C8O4Te2 (space group Pca21) by mBJ => electron effective mass 2.82 electron masses
Ba<sub>2</sub>BiO<sub>2</sub>PTe<sub>3</sub> (space group Cm, no. 8) by r²SCAN (remark: doubtful) => electron effective mass 0.78 electron masses
CdMg<sub>3</sub>P<sub>3</sub>Rb (space group Pmm2, no. 25) by DFT-LDA => electron effective mass 0.37 electron masses
BiCs<sub>2</sub>I<sub>6</sub>In (space group R3, no. 146) by r²SCAN (remark: doubtful) => electron effective mass 0.16 electron masses
Ge<sub>3</sub>Se<sub>2</sub>SnTe<sub>2</sub> (space group R3m, no. 160), -2.25% uniaxial strain along [1-100], other dimensions held by r2SCAN+rVV10 (remark: doubtful: the gap is so narrow that the bands may be inverted) => electron effective mass 0.21 electron masses
Cd<sub>2</sub>MgTe<sub>6</sub>Zn<sub>3</sub> (space group Pmm2, no. 25) by DFT-LDA => electron effective mass 0.08 electron masses
O<sub>6</sub>SbYZr (space group P312, no. 149) by PBEsol+SOC => electron effective mass 0.50 electron masses
BrI<sub>3</sub>Mg<sub>4</sub>S<sub>2</sub> (space group Cm, no. 8), on the lattice of Mg4Se2I3Br by PBEsol+D3 (remark: doubtful) => electron effective mass 0.42 electron masses
Bi<sub>2</sub>Ge<sub>2</sub>O<sub>7</sub> (space group Fd-3m, no. 227) by GGA-PBEsol => electron effective mass 0.57 electron masses
C<sub>3</sub>H<sub>6</sub>N<sub>6</sub>O<sub>5</sub> (space group P2<sub>1</sub>/c, no. 14), at 3 GPa by TM (remark: doubtful) => electron effective mass 6.29 electron masses
nitrogen (N) (space group Cmcm, no. 63), at 4.5 GPa by HSE06+D3 => electron effective mass 1.43 electron masses
CdGa<sub>4</sub>P<sub>4</sub>Se (space group R3m, no. 160) by AK13 => electron effective mass 0.24 electron masses
orthorhombic barium indate, +0.5% biaxial strain in the (001) plane by GGA-PBEsol => electron effective mass 0.24 electron masses
orthorhombic vanadium pentoxide (space group Pmmn, no. 59) by DFT-LDA => electron effective mass 2.54 electron masses
HfRb<sub>4</sub>Se<sub>4</sub> (space group I-42m, no. 121) by MS-PBEl => electron effective mass 0.61 electron masses
AlGa<sub>7</sub>S<sub>8</sub> (space group P3m1, no. 156) by DFT-LDA => electron effective mass 0.61 electron masses
ZnAs2Te (space group R3m), -0.5% biaxial strain in the (0001) plane by HSE06+D3 (remark: doubtful: the result may have an error that comes from the set-up or the analysis) => electron effective mass 0.33 electron masses
Li<sub>2</sub>NbO<sub>4</sub>Tl (space group I-42m, no. 121) by GGA-PBEsol => electron effective mass 0.58 electron masses
Ge<sub>3</sub>NiPt<sub>2</sub>Zr<sub>3</sub> (space group P3m1, no. 156), +1% biaxial strain in the (11-20) plane by GGA-PBEsol (remark: doubtful) => electron effective mass 1.15 electron masses
BaBi<sub>2</sub>In<sub>2</sub>O<sub>7</sub> (space group R32, no. 155) by GGA-PBEsol => electron effective mass 1.25 electron masses
CdS<sub>2</sub>Se<sub>2</sub>Zn<sub>3</sub> (space group Cmm2, no. 35), on the lattice of PbZn3S2Se2 by HLE17 => electron effective mass 0.18 electron masses
Al<sub>3</sub>NO<sub>7</sub> (space group R3m, no. 160) by GGA-PBEsol (remark: doubtful) => electron effective mass 7.15 electron masses
Al<sub>4</sub>As<sub>3</sub>BSb<sub>2</sub> (space group Cm, no. 8) by optB88-vdW => electron effective mass 0.28 electron masses
C<sub>20</sub>H<sub>18</sub> (space group C2, no. 5), +1.2% biaxial strain in the (001) plane by HLE16 => electron effective mass 4.35 electron masses
AlAs<sub>2</sub>In<sub>2</sub>P (space group P3m1, no. 156), at 3 GPa by SCAN => electron effective mass 0.08 electron masses
Pb4H6Cl10Si4 (space group P-1), -2.4% uniaxial strain along [100] by r2SCAN+D3(BJ) (remark: doubtful) => electron effective mass 1.04 electron masses
trirutile magnesium tantalate, -1.5% biaxial strain in the (001) plane by r²SCAN => electron effective mass 1.44 electron masses
barium zinc tungstate (Ba<sub>2</sub>ZnWO<sub>6</sub>) (space group Fm-3m, no. 225) by r²SCAN => electron effective mass 1.52 electron masses
C<sub>4</sub>F<sub>2</sub>O<sub>2</sub>Tl (space group P-1, no. 2), -1.5% uniaxial strain along [010] by r²SCAN => electron effective mass 1.06 electron masses
Zn4AtI7 (space group Cm) by r2SCAN+rVV10 (remark: doubtful) => electron effective mass 0.39 electron masses
Al<sub>2</sub>In<sub>2</sub>STe<sub>3</sub> (space group P3m1, no. 156) by PBEsol+D3(BJ) => electron effective mass 0.16 electron masses
Mo<sub>3</sub>S<sub>8</sub>W (space group Imm2, no. 44) by r2SCAN+D3(BJ) (remark: doubtful) => electron effective mass 0.63 electron masses